Computed values

Formula, Symmetry, Case, Method, Static relative permittivity
SnC, P42/mnm, -0.5% uniaxial strain along [001], r2SCAN+D3(BJ)-ATM, 12.3